First-principles data

With PET-OMat-S (machine-learned potential), we obtain for Co5Ga4Al (P4/mmm) an enthalpy of formation of -0.34 eV per atom.

Calculations on Hg6As3PCl4 (P1) with PET-OMat-S (machine-learned potential) (remark: doubtful: it includes the strain energy of another functional's geometry) yield an enthalpy of formation of -0.36 eV per atom.

Calculations on Au4In2SnSb (Pmm2) with r2SCAN yield an enthalpy of formation of -0.14 eV per atom.

With vdW-DF2, we obtain for FeCo2Ni2 (R3m) (remark: doubtful: it includes the strain energy of another functional's geometry) an enthalpy of formation of 0.07 eV per atom.